Computed values

DFT-r2SCAN run on Ti2Ga2O in P63/mmc finished: total magnetic moment per atom = 0.0 Bohr magnetons per atom
DFT-r2SCAN run on Ni5PtZn2 in No. 115, (112) surface plane finished: work function = 4.9 eV
DFT-r2SCAN run on CaNiN in P42/mmc finished: E_form = -0.8 eV per atom
r²SCAN+rVV10 run on Li2SiS3 in Cmc21 finished: compression modulus = 41 GPa
DFT-HSE06 run on Al3O3(PO4) in No. 5 finished: calculated band gap Eg = 6.4 eV
DFT-r2SCAN run on Pr7CoNi28Ru6 in No. 174 finished: theoretical density = 8.93 g/cc, density of states at the Fermi level = 0.852 per eV per atom
DFT-r2SCAN run on Re2Pt2N in No. 194 finished: compression modulus = 337 GPa
DFT-r2SCAN run on double perovskite Cs2NaScCl6 in No. 225 finished: volume per atom = 29 Å³/atom
DFT-PBEsol run on RaRhCu in Imma finished: theoretical density = 10.80 g/cc, signed distance to the hull of all other phases (positive above) = 116 meV per atom, density of states at the Fermi level = 0.44 per eV per atom
DFT-r2SCAN run on Ir3CuGa6 in P3m1, (11-20) surface finished: surface energy γ = 1.3 J m⁻²
DFT-r2SCAN run on BaAl4 in I4/mmm finished: E_form = -0.3 eV per atom [experiment: formation enthalpy -28 kcal/mol (298 K)]
DFT-HSE06 run on CaLuAl3O7 in P-1 finished: calculated band gap Eg = 5.8 eV
DFT-r2SCAN run on TiTa6V12WS38 in No. 1 finished: calculated band gap Eg = 0.0 eV
DFT-r2SCAN run on TiNiRh2 in No. 63, (221) surface plane finished: surface energy γ = 2.4 J m⁻²
DFT-r2SCAN run on CaHfSiO5 in No. 15 finished: volume per atom = 13 Å³/atom
DFT-r2SCAN run on ScSn in Cmcm finished: volume per atom = 24 Å³/atom